DFT results

r2SCAN+rVV10 on r2SCAN geometries gives an interstitial Rh in PSG, P/Si = 0.125 (charge +3, Fermi level at mid-gap, mean over cells' lowest sites) (remark: not checked against measurements; the glass is a bond-switching model) a solution energy (against bulk Rh) of 9.24 eV and a solution energy (against a free Rh atom) of 3.45 eV. PBEsol on rescaled r2SCAN geometries predicts that interstitial P in HfN (Fm-3m) (most stable site, P takes a site of N and pushes that atom out, P next to 1 N, host N displaced off the lattice sites, P taken from P2 gas) (remark: not checked against measurements; the small cell strains the interstitial, raising its energy) has a solution energy (without zero-point energy) of 5.22 eV and a solution energy (with zero-point energy from r2SCAN) of 5.29 eV. PBEsol on r2SCAN geometries gives the point defect Ca_Ta in Ta2AlC (P6_3/mmc, No. 194) (remark: not checked against measurements) a solution energy (against bulk Ca and bulk Ta) of 1.98 eV. RPBE on rescaled r2SCAN geometries predicts that B trapped at a vacancy of Si in CoSi (P213) (B next to 7 Co and 6 Si, including the vacancy's formation, B taken from B2H6 with release of H2, removed Si referred to the pure element) (remark: not checked against measurements) has a solution energy (without zero-point energy) of 1.72 eV and a solution energy (with zero-point energy from r2SCAN) of 1.34 eV. r²SCAN predicts that Ga on Ti's site in Ti2N (P42/mnm) (rich limits set by the pure elements or spontaneous vacancies, ignoring other compounds) (remark: not checked against measurements) has a solution energy (Ti-rich, Ga from bulk Ga) of 3.23 eV and a solution energy (N-rich, Ga from bulk Ga) of 1.02 eV. RPBE on r2SCAN geometries gives the point defect Zr_Si in Ni2Si (Pnma, No. 62) (remark: not checked against measurements) a solution energy (against bulk Zr and bulk Si) of 1.11 eV. r2SCAN+rVV10 on r2SCAN geometries predicts that an isolated Y atom dissolved in a-SiOC (9% C, no H) (charge +3, Fermi level at mid-gap, mean over cells' lowest sites) (remark: not checked against measurements; the glass is a bond-switching model) has a solution energy (against bulk Y) of -0.33 eV and a solution energy (against a free Y atom) of -4.66 eV. r2SCAN+rVV10 on rescaled r2SCAN geometries predicts that N bound to the C vacancy in Ti2AlC (P6_3/mmc, No. 194) (N next to 6 Ti, including the vacancy's formation, N taken from NH3 with release of H2, removed C referred to the pure element) (remark: not checked against measurements) has a solution energy (without zero-point energy) of -1.25 eV and a solution energy (with zero-point energy from r2SCAN) of -1.66 eV. PBEsol on r2SCAN geometries gives the point defect Cd_N in WN (Pm-3m, No. 221) (rich limits set by the pure elements or spontaneous vacancies, ignoring other compounds) (remark: not checked against measurements) a solution energy (W-rich, Cd from bulk Cd) of 4.44 eV and a solution energy (N-rich, Cd from bulk Cd) of 5.54 eV. RPBE on r2SCAN geometries predicts that the point defect K_Mo in Mo (Im-3m, No. 229) (remark: not checked against measurements) has a solution energy (against bulk K) of 6.57 eV. r²SCAN predicts that the point defect Bi_C in V2AlC (P6_3/mmc, No. 194) (remark: not checked against measurements) has a solution energy (against bulk Bi and diamond) of 10.70 eV. PBEsol on r2SCAN geometries gives the point defect Ti_Ta in TaB2 (P6/mmm, No. 191) (remark: not checked against measurements) a solution energy (against bulk Ti and bulk Ta) of -1.59 eV.